Simulation summary

| Compound | Space group | System | Functional | Remark | Bulk modulus [GPa] | experiment |
|---|---|---|---|---|---|---|
| RuNiAl2 | P4/mmm | - | WC | - | 197 | - |
| CsAu3PCl | P3m1 | - | PET-MAD-S 1.6+D3(BJ) (machine-learned potential) | doubtful: it relaxed to a cell whose proportions differ from the given one's by over 8% | 23 | - |
| HfZrCN | P2/m | P2/m atomic arrangement with 25% mixed pairs | SevenNet-l3i5 (machine-learned potential) | - | 233 | - |
| Y3Pt4 | R-3 | - | PET-OMat-S (machine-learned potential) | - | 111 | - |
| ZrRh | Pm-3m | - | r²SCAN | - | 175 | - |
| Li4Au2PbSn | R3m | - | MACE-MPA-0 (machine-learned potential) | - | 51 | - |
| Ba2ScBiO6 | P4/mmm | - | MACE-MPA-0 (machine-learned potential) | - | 107 | - |
| La2Ag4TlCd | P4/mmm | - | MACE-MPA-0 (machine-learned potential) | - | 54 | - |
| Fe3Co5 | Pmm2 | - | PET-OMat-S (machine-learned potential) | - | 278 | - |
| Ga3PAs2 | Imm2 | - | PET-OMat-S (machine-learned potential) | - | 64 | - |
| B1 HfN | - | - | vdW-DF-cx | - | 281 | bulk modulus 306 GPa (rock salt) |
| CaSrNb2O6 | P4/mmm | - | PBEsol | - | 191 | - |